First-principles data

formula  case  theory  remark  bond length O-C [Å]  height above the adsorbate-free surface's top heavy atom [Å]
α-cristobalite SiO₂ (101) with silanol number αOH = 4.9 nm⁻² (single silanols)  O atom (in C7H5O2Ru; bonded to C; one of 2 alike) of the adsorbed product of the step O-H* + RuCpEt(CO)2 → O-Ru(C5H5)(CO)2* + C2H6, areal coverage of 0.61 per square nanometer  r2SCAN+rVV10  the product may have lower forms  1.14  1.2